According to PET-MAD-S 1.6 (machine-learned potential), WVGeSi₃ (No. 8) has a volume of 13 Å³ per atom.
At the PET-OMat-S (machine-learned potential) level, HgBa₂Ca₂Pd₃O₈ (No. 123) shows an elastic constant C44 of 9.13 GPa and a Poisson's ratio (Hill average) of 0.352.
According to DFT-PBEsol, TaVMoO₈ (No. 8) (+2% uniaxial strain along [001]) has a hole mass (harmonic mean over directions) of 2.374 m_e, an energy relative to the unstrained cell of 1.969 meV/atom and a uniaxial stress, positive in tension of 2.239 GPa.
At the HSE06@PBE level, BaGeO₃ (No. 186) shows a calculated band gap of 5.5 eV.
At the DFT-PBEsol level, an isolated sheet of SiPH₆F (remark: doubtful) shows a hole mass (harmonic mean over directions) of 4.967 m_e.
According to rigid-ion Morse (force field), ordered ZnSn₀.₅Si₀.₅O₃ (No. 146) (+2.4% biaxial strain in the (0001) plane) has an energy relative to the unstrained cell of 14.83 meV/atom and a mean in-plane stress, positive in tension of 9.323 GPa.
According to PET-MAD-S 1.6 (machine-learned potential), WMo₂Si₆ (No. 21) has a lowest optical phonon at the zone centre (negative if imaginary) of 167.6 cm⁻¹.
At the GLLB-SC level, Mg₃GeO₄ (No. 8) shows a hole mass (harmonic mean over directions) of 2.606 m_e.
According to MACE-MPA-0 (machine-learned potential), AgCoO₂ (No. 186) has a lowest optical phonon at the zone centre (negative if imaginary) of -47.88 cm⁻¹.
According to PET-OMAD-S (machine-learned potential), Cu3Au-type Pt₃Sn (-2.25% biaxial strain in the (110) plane) (remark: without LO-TO splitting) has a highest zone-center phonon of 185 cm⁻¹.
According to DFT-PBEsol, SnWO₅ (No. 6) (-0.8% biaxial strain in the (001) plane) has an energy relative to the unstrained cell of 1.518 meV/atom and a mean in-plane stress, positive in tension of -2.288 GPa.
According to PBE0@PBE, an isolated sheet of CaHI has an ionization energy of 7.5 eV.